DFT results

Compound & Symmetry & Case & Theory & Remark & Specific surface energy [J/m2] \\
\hline
Sr$_7$Cu$_{16}$CdSi$_8$Se$_{32}$ & C2, no. 5 & (121) surface & r²SCAN & - & 0.35 \\
ordered Hf$_{1.5}$Ti$_{0.5}$Te & P4mm, no. 99 & (001) surface & r2SCAN+D4 & - & 0.17 \\
Ba4Zn3Si20 & Pm-3n & (211) surface & r²SCAN & - & 0.88 \\
Os4ZnAl6Si & P21 & (011) surface & r²SCAN & may be polar & 2.18 \\
Er$_6$Cu$_2$Al & Immm, no. 71 & (031) surface & r²SCAN & - & 1.32 \\
LiAgCdAl2S5 & C222 & (010) surface & r2SCAN+rVV10 & - & 0.57 \\
Sr$_2$Sc$_3$Ge$_4$ & Pnma, no. 62 & (011) surface & r²SCAN & - & 0.98 \\
InGaTeO$_6$ & P321, no. 150 & (0001) surface & r²SCAN & - & 1.55 \\